First-principles data

DFT (LDA) predicts that TiCu<sub>2</sub>Se<sub>2</sub>Te (space group Imm2, no. 44) has a hole eff. mass (directional harmonic avg.) of 0.601 m_e.